| Crystal | Space group | System | Method | Remark | Result |
|---|---|---|---|---|---|
| Y4PSe2S | P2/m | As substituting for P, 1 in 4 | r²SCAN | - | substitution energy 0.35 eV |
| Sr2Au3Ga6 | P31m | neutral Ga self-interstitial (Ga_i), 33 atoms per supercell | LDA | - | density of states within about 0.4 eV of the Fermi level 0.386 states/eV per atom |
| YZrP2 | R-3m | neutral P self-interstitial (P_i), 28 atoms per supercell | r2SCAN+D3(BJ) | - | density of states within about 0.4 eV of the Fermi level 0.345 states/eV per atom |
| PuH3 | P63/mmc | C at the H position (C_H) (9-fold site), 5.56% C doping | TASK | not the ground state | density of states within about 0.4 eV of the Fermi level 0.515 states/eV per atom; spin polarisation near the Fermi level 97.66 %; net spin moment of the cell 27 μB; largest spin moment on one atom 4.922 μB |